| compound | symmetry | case | functional | remark | result |
|---|---|---|---|---|---|
| Si-Si bond cleavage in SiH(SiH3)2-SiH3 (a cluster model of silicon) by F⁻ in aqueous solution | - | 3 further explicit waters, etchant at 1 mol/L, associative path | DLPNO-CCSD(T)/CBS//B3LYP-D4 plus ωB97M-V/SMD solvation | this method missed its lab check; no saddle was found, so a constrained structure stands in for it; in ωB97M-V/SMD it lies below a neighboring minimum, so is no barrier from that side | first transition-state free energy referenced to the reactants at infinite separation (silicon–fluorine bond formation, 25 °C) 67.8 kJ mol⁻¹; relative Gibbs energy of TS2 (Si-Si cleavage, 25 °C, separated reactants = 0) 114.7 kJ mol⁻¹ |
| amorphous InGaZnO4 of low density (5.24 g/cm³) | - | H atom (neighbours Ga at 1.64 Å (which has 3 O), Ga at 1.84 Å (3 O); nearest O at 2.65 and 2.74 Å) at an O vacancy holding one H (charge 0; as H on metal; the missing O was bonded to 2 Ga and 1 Zn; nearest metals Ga at 1.8 Å, Ga at 1.8 Å, In at 3.0 Å, Zn at 3.1 Å and Zn at 4.0 Å) | HSE06 on r²SCAN geometries | not checked against measurements; a learned potential made the glass; this form is never the stable one in HSE06 | ¹H isotropic hyperfine coupling constant 23.6 MHz; ¹H A-tensor principal value (smallest by absolute value) 20.5 MHz; ¹H HFCC (intermediate-magnitude principal component) 21.6 MHz; principal value of A(¹H) with the largest magnitude 28.8 MHz |
| β-gallium(III) oxide | C2/m | iron–magnesium complex (Fe_Ga–Mg_Ga), charge -1, spin 5/2, on the Ga site with 6 O at a mean 2.00 Å and the Ga site with 6 O at a mean 2.00 Å, about C1 symmetry, nucleus: O with 2 Ga at 1.84 to 1.97 Å, 1 Fe at 2.07 Å and 1 Mg at 2.14 Å, 2.07 Å from the atom with the most spin | DD-PBE0 on HSE06 geometries | - | ¹⁷O A_iso -11.0 MHz; ¹⁷O anisotropic HFCC A_aniso (A∥ = A_iso + 2A_aniso) -2.58 MHz; spin density integrated over the atom's Voronoi cell 0.084 electrons |
| glassy ZrO2 | - | reaction Zr-O + CH3OH → Zr-OCH3 + H-O of one molecule with one Zr-O bond, at one 2.13 Å bond picked as typical, with the attacked Zr bonded to 6 O, and the leaving O to 3 Zr at angles of 110° and 143° to the bond | rev-vdW-DF2 on r²SCAN+rVV10 geometries | the same calculation in r2SCAN+rVV10 missed its lab check on reaction energies; a learned potential made the glass; other bonds change too; the search is unsure in glasses with a metal; the molecule splits at another bond first; the attacked bond doesn't fully break | product-state energy with the free molecule plus empty glass as the zero of energy (negative = more stable) 2.26 eV |
| Rh(EtCp)(cod) adsorbed on Rh(211) precovered with 7.9 O per nm² | - | 1.78 nm² cell, cod: 1,5-cyclooctadiene | optB88-vdW//rev-vdW-DF2 | the same calculation in rev-vdW-DF2 missed its lab check on clean surfaces | chemisorption or physisorption energy (negative if bound) -1.83 eV |
| InAs(110) clean surface | - | reaction H2 → H* + H* (dissociative adsorption), 1.57 nm² cell | HSE06-D3(BJ)//r²SCAN+rVV10 | r2SCAN+rVV10 missed its lab check on barriers | surface reaction barrier from the adsorbed reactant, E_act 1.55 eV; apparent activation energy (TS relative to the separated reactants) 1.44 eV; reverse activation barrier Ea(rev) 1.06 eV; Ea,overall (largest energy increase from any state to a later one) 1.55 eV |
| glassy Nb2O5 | - | reaction Nb-O + CH3OH → Nb-OCH3 + H-O of one molecule with one Nb-O bond, at one 2.05 Å bond picked as typical, with the attacked Nb bonded to 7 O, and the leaving O to 2 Nb at an angle of 110° to the bond | r²SCAN+rVV10 | barely checked against measurements; a learned potential made the glass; other bonds change too; probably about 0.2 eV too low, to judge by coupled cluster on molecules; the search is unsure in glasses with a metal; the attacked bond doesn't fully break | TS energy (relative to the isolated molecule and bare glass) 0.73 eV |
| amorphous oxide of In and Ga in the atomic ratio 3:1 | - | O atom (of a hydroxyl; neighbours In at 2.25 Å (which has 6 O), In at 2.25 Å (6 O), In at 2.63 Å (6 O); H at 0.972 Å; 0.97 Å from the defect) at interstitial H (charge +1; as a hydroxyl; nearest metals Ga at 2.5 Å, In at 2.5 Å, In at 2.6 Å, In at 2.6 Å and In at 3.1 Å) | DFT-r2SCAN | such values missed their lab check; a learned potential made the glass | ¹⁷O quadrupolar coupling constant C_Q -5.77 MHz; η (EFG) 0.43 |
| breakup of surface-bound SiH2Br2 into an adsorbed SiH2Br fragment and one bromine adatom on the scandium/silicon-terminated (010) face of ScSi (c the shortest axis, b the longest) | - | - | harmonic transition-state theory on optB88-vdW//rev-vdW-DF2 | the same calculation in rev-vdW-DF2 missed its lab check on barriers; a bond is so stretched that an adsorbate may be little more than its pieces; it probably has a faster way to split; no saddle was found on the path | log10 of the backward rate constant in site⁻¹ s⁻¹ at 300 °C and unit coverages 6.9 |
| SiMe3(NHSiMe3) adsorbed on hydroxylated monoclinic HfO2(001), with 7.6 bridging OH per nm² | - | coverage 0.95 per nm², intact | ωB97M-V//r²SCAN+rVV10 | not checked against measurements | E_slab+ads − E_slab − E_ads,free -1.08 eV |
| cubic aluminum antimonide | - | antimony-site chlorine (Cl_Sb), neutral, Cl relaxed off the site, like an interstitial beside a vacancy, 1e20 defects/cm³ | r²SCAN + T-matrix and Boltzmann transport | this method missed its lab check | kL (T = 300 K, boundary scattering length 20 nm) 3.65 W/mK; kL (T = 300 K, boundary scattering length 100 nm) 6.36 W/mK; kL (T = 300 K, boundary scattering length 1000 nm) 10.2 W/mK |
| reaction Ni(CH2CHCH)(Cp)* → Ni(Cp)* + CH2CHCH* on Al-terminated NiAl(100) | - | - | optB88-vdW//rev-vdW-DF2 | this method puts whole depositions too far uphill | reaction energy for separately adsorbed reactants and products -0.91 eV |
| amorphous organosilicate dielectric (SiCOH) containing one -CH3 group per silicon atom (simulated as Si22C22O33H66) | - | reaction Si-CH3 + H2S → Si-SH + CH4 of one molecule with one Si-CH3 bond, at one 1.85 Å bond picked as typical, with the attacked Si bonded to 3 O and 1 C, and the leaving C to 3 H and 1 Si at angles of 110°, 111° and 112° to the bond | r²SCAN+rVV10 | not checked against measurements; the glass is a bond-switching model | E(pre-reaction complex) − E(empty glass) − E(free molecule) -0.43 eV |
| cubic scandium trialuminide | Pm-3m | carbon–vacancy complex (C_i–Vac_Al) | PBEsol + defect scattering theory | not checked against measurements | Δρ0/c in the dilute limit 17.2 μΩ cm per at.% |
| a-In–Ga–Zn–O with cation ratio In:Ga:Zn = 5:1:6 | - | O atom (bonded to 2 In and 1 Zn; to 2 In and 2 Zn without the defect; 2.78 Å from the defect) at interstitial H (charge -1; as a hydroxyl; nearest metals Ga at 2.4 Å, In at 2.5 Å, Ga at 2.5 Å, Zn at 2.6 Å and Zn at 2.6 Å) | LAK on r²SCAN geometries | such values missed their lab check; a learned potential made the glass; it may ionize in a larger cell; metals trap two of the electrons, and in HSE06 such forms are almost never as stable as charge +1; includes a lasting rearrangement of the glass | ¹⁷O quadrupolar coupling constant C_Q 4.56 MHz |
| adsorbate-free amorphous Al2O3 | - | etch step CCl4(g) → CCl3 (near the surface, with no covalent bond to it) + Cl (on 1 Al), with the surface's Al-O formed, where the CCl3 is held as a cation (CCl4 breaking its C-Cl bond), 1.11 nm² cell | rev-vdW-DF2//r²SCAN+rVV10 | not checked against measurements; one patch of a glass that a learned potential made | energy change on adsorption of the intact reactant (negative if bound) -0.63 eV; E_rxn (product minus isolated reactants) -0.49 eV |